Q: What does r²SCAN give for BrF2HPb in P21/m, no. 11?
A: The average Bader volume of Pb is 21.9 Å3, the average Bader volume of H is 0.9 Å3, the average Bader volume of Br is 31.2 Å3 and the average Bader volume of F is 14.9 Å3.

Q: What does r²SCAN give for InNi12Sb3 in P4/mmm, no. 123?
A: The average Bader volume of Ni is 11.5 Å3, the average Bader volume of In is 14.2 Å3 and the average Bader volume of Sb is 16.1 Å3.

Task: estimate the r2SCAN+rVV10 result for C6H18Br4N2Po in Cc, no. 9.
Answer: average Bader volume of N 12.8 Å3, average Bader volume of H 5.7 Å3, average Bader volume of C 8.2 Å3, average Bader volume of Po 34.9 Å3 and average Bader volume of Br 39.4 Å3

Q: What does r²SCAN give for Th2Tl in I4/mcm, no. 140?
A: The average Bader volume of Th is 31.8 Å3 and the average Bader volume of Tl is 30.1 Å3.

Task: estimate the r²SCAN result for Rb2AgF3 in C2/c.
Answer: average Bader volume of Rb 26.0 Å3, average Bader volume of Ag 23.3 Å3 and average Bader volume of F 17.3 Å3

Task: estimate the r²SCAN result for TaMo6 in I4/mmm.
Answer: average Bader volume of Ta 15.2 Å3 and average Bader volume of Mo 16.1 Å3

Q: What does r²SCAN give for Hf2IrMo in P4/mmm, no. 123?
A: The average Bader volume of Hf is 13.4 Å3, the average Bader volume of Mo is 20.6 Å3 and the average Bader volume of Ir is 23.2 Å3.

Task: estimate the r²SCAN result for Cu12Pd3Rh in P4/mmm, no. 123.
Answer: average Bader volume of Rh 15.6 Å3, average Bader volume of Pd 15.6 Å3 and average Bader volume of Cu 11.2 Å3

Q: What does r2SCAN+rVV10 give for Bi3Sb2SeY6 in C2/m, no. 12?
A: The average Bader volume of Y is 17.0 Å3, the average Bader volume of Bi is 43.4 Å3, the average Bader volume of Sb is 42.2 Å3 and the average Bader volume of Se is 35.5 Å3.

Q: What does r²SCAN give for HgO6TeZr in P-31c, no. 163?
A: The average Bader volume of Hg is 18.7 Å3, the average Bader volume of Zr is 10.4 Å3, the average Bader volume of Te is 8.5 Å3 and the average Bader volume of O is 14.1 Å3.

Q: What does r²SCAN give for Ba3Dy2O5Cl2 in I4/mmm?
A: The average Bader volume of Ba is 25.2 Å3, the average Bader volume of Dy is 13.4 Å3, the average Bader volume of O is 15.8 Å3 and the average Bader volume of Cl is 31.1 Å3.

Task: estimate the r2SCAN+rVV10 result for Ca8Cu2Ni in C2/m, no. 12.
Answer: average Bader volume of Ca 25.9 Å3, average Bader volume of Ni 54.5 Å3 and average Bader volume of Cu 43.2 Å3

Q: What does r2SCAN+rVV10 give for C6H10N3O6PZn in P-1?
A: The average Bader volume of Zn is 10.8 Å3, the average Bader volume of C is 8.2 Å3, the average Bader volume of P is 2.8 Å3, the average Bader volume of O is 16.7 Å3, the average Bader volume of N is 13.5 Å3 and the average Bader volume of H is 4.2 Å3.

Task: estimate the r2SCAN+rVV10 result for BiMg2Sn2 in P21/m, no. 11.
Answer: average Bader volume of Mg 7.6 Å3, average Bader volume of Sn 37.6 Å3 and average Bader volume of Bi 40.7 Å3

Task: estimate the r²SCAN result for Ca7SnN6 in Ibam.
Answer: average Bader volume of Ca 13.7 Å3, average Bader volume of Sn 15.7 Å3 and average Bader volume of N 20.8 Å3

Task: estimate the r²SCAN result for AlPdYb in Pnma, no. 62.
Answer: average Bader volume of Yb 16.4 Å3, average Bader volume of Pd 29.6 Å3 and average Bader volume of Al 12.8 Å3

Q: What does r²SCAN give for CaLaPd4Ge2 in P-6m2?
A: The average Bader volume of Ca is 13.8 Å3, the average Bader volume of La is 22.0 Å3, the average Bader volume of Pd is 21.2 Å3 and the average Bader volume of Ge is 20.0 Å3.

Task: estimate the r²SCAN result for CaGaSi in P63/mmc.
Answer: average Bader volume of Ca 14.5 Å3, average Bader volume of Ga 22.6 Å3 and average Bader volume of Si 27.4 Å3

Q: What does r²SCAN give for CuMgSnS4 in Imma?
A: The average Bader volume of Cu is 13.8 Å3, the average Bader volume of Mg is 5.5 Å3, the average Bader volume of Sn is 14.7 Å3 and the average Bader volume of S is 26.2 Å3.

Q: What does r2SCAN+rVV10 give for Ag5Ge2Te7 in C2, no. 5?
A: The average Bader volume of Ag is 24.8 Å3, the average Bader volume of Ge is 21.1 Å3 and the average Bader volume of Te is 37.3 Å3.

Q: What does r²SCAN give for CrGaV in I4mm, no. 107?
A: The average Bader volume of V is 11.8 Å3, the average Bader volume of Cr is 13.5 Å3 and the average Bader volume of Ga is 16.1 Å3.

Task: estimate the r²SCAN result for Al6CrO16Sr4 in I-4m2, no. 119.
Answer: average Bader volume of Sr 18.6 Å3, average Bader volume of Al 3.5 Å3, average Bader volume of Cr 7.6 Å3 and average Bader volume of O 19.6 Å3

Task: estimate the r²SCAN result for La2MgRh2 in P4/mbm.
Answer: average Bader volume of La 22.3 Å3, average Bader volume of Mg 12.9 Å3 and average Bader volume of Rh 30.1 Å3

Task: estimate the r²SCAN result for VAuGa in P21/m.
Answer: average Bader volume of V 11.6 Å3, average Bader volume of Au 21.2 Å3 and average Bader volume of Ga 14.2 Å3